DFT results

HSE gives a titanium dopant on an aluminum site next to a germanium dopant on an aluminum site in wurtzite AlN in P6$_{3}$mc, no. 186 (charge -1, spin 1/2, about Cs symmetry, nucleus: Al with 4 N at 1.80 to 1.91 Å, 3.05 Å from the atom with the most spin, mean of 2 alike) (remark: the isotropic part lacks core polarization) a smallest-magnitude principal component of A(²⁷Al) of -0.50 MHz, a principal ²⁷Al hyperfine coupling of second-largest magnitude of -2.00 MHz and a principal ²⁷Al hyperfine coupling of largest magnitude of -2.42 MHz.